Computed values

[DFT-PBE] scheelite CaWO4, H_i^×, 24-atom cell, chemical potentials of the pure elements: formation energy E_f = 1.97 eV
[SevenNet-l3i5+D3(BJ) (machine-learned potential)] wurtzite CdS (space group P63mc), (10-10) surface, 7.2 Å film: surface energy = 0.48 J/m2
[PBE+D4] NiAs-type MgTe (space group P63/mmc), (10-10) surface, 14.5 Å film: calculated bandgap = 1.25 eV [measured: bulk MgTe (phase not stated): band gap 3.5 eV (approximate value)]
[DFT-PBE] GeCrTe3, free-standing 2D crystal: largest local spin magnetic moment μ_spin = 3.053 Bohr magnetons
[optB86b-vdW] TaTi2Se6 (space group C2/m): density of electronic states g(E) within roughly 0.2 eV on either side of the Fermi level = 0.462 states/eV per atom
[WC] Cu-Zn compound Cu3Zn (space group R-3m), (11-20) slab, 7.6-Å-thick slab: density of electronic states g(E) within roughly 0.2 eV on either side of the Fermi level = 0.294 states/eV per atom
[rev-vdW-DF2] GeSb2Se4 (space group R3m), free-standing 2D crystal, 2 layers thick: avg. NN distance r_NN = 2.788 Å, thickness t measured between outermost atomic centres = 23.55 Å, mean interlayer distance = 13.10 Å
[DFT (r2SCAN)] Sc3B5N8 (space group Cm): mass density = 3.296 g/cm3, avg. NN distance r_NN = 1.582 Å, cell length a = 10.06 Å, unit-cell parameter b = 5.352 Å, lattice parameter c = 5.674 Å, angle between the a and c axes of the conventional cell = 97.15 °
[PET-MAD-S 1.6+D3(BJ) (machine-learned potential)] Bi2Sb2STe5 (space group C2/m): V/N = 32.5 Å³ per atom
[DFT (LDA)] Mg3Cd (space group Pm-3m), (111) surface, 12.5 Å film: work function φ = 4.03 eV
[DFT-PBE] BiSb3Te6, free-standing 2D crystal: electron affinity χ = 4.24 eV
[optB88-vdW] rocksalt PbSe (001) (space group Fm-3m), 15.5-Å-thick slab: surface energy = 0.36 J/m2
[PBE+D3(BJ)] alpha-LiAlO2 (space group R-3m), H_i^×, 28-atom cell, chemical potentials of the pure elements (remark: doubtful: it includes the strain energy of another functional's geometry): formation energy E_f = 3.65 eV
[DFT-PBE] BaPbSSe (space group R3m), neutral Se vacancy, 28-atom cell, from the pure elements: formation energy E_f = 2.93 eV
[EAM (force field)] NiAgCu2 (space group P4mm), (110) surface, 3.8 Å film: surface energy = 1.38 J/m2
[HSE06@PBE] In2AlPAs2 (space group Cm): calculated bandgap = 1.31 eV
[DFT (r2SCAN)] zincblende AlAs (space group F-43m), Si_Al, substituted fraction x = 1/16: cell length a = 5.666 Å, mean dopant–neighbour distance over the 4 closest atoms = 2.413 Å, atomic volume change ΔΩ/Ω_0 = -0.521 %
[DFT-PBEsol] InAlSb2 (space group R3m), neutral Al-on-In antisite, 28-atom cell, from the pure elements: formation energy E_f = -0.13 eV
[PBE+U] rocksalt ZnO, H_O, 25% H-doped: calculated largest gap near E_F = 2.053 eV, calculated ε(lowest unoccupied) − ε(highest occupied) = 0.000 eV [measured: undoped ZnO (wurtzite, P63mc): band gap 3.2 eV]
[DFT-PBEsol] titanium arsenide TiAs (space group P63/mmc), V_As^× (site 2 of 2), 32-atom supercell: average displacement of first-nearest-neighbor atoms away from the defect site = 0.103 Å, largest atomic shift in the host crystal = 0.117 Å
[PET-OMat-S (machine-learned potential)] Al-Cu compound Al3Cu (space group Pm-3m): formation energy = -0.03 eV atom⁻¹
[DFT-PBE] Si3Ge3N8 (space group Pm): calculated bandgap = 3.35 eV
[DFT-PBEsol] Pb5SnS3Se3 (space group P1): cell length a = 4.221 Å, unit-cell parameter b = 7.321 Å, lattice parameter c = 11.18 Å
[revPBE+D3(BJ)] GeC2O6 (space group C222) (remark: doubtful): directionally averaged hole effective mass (harmonic mean) = 2.425 m₀